{"compound": "Co4MgScB4", "space_group": "#11", "method": "DFT (r2SCAN)", "computed band-gap energy [eV]": 0.00}
{"compound": "pyrochlore V2Tm2O7", "method": "DFT (r2SCAN)", "K_0 [GPa]": 220}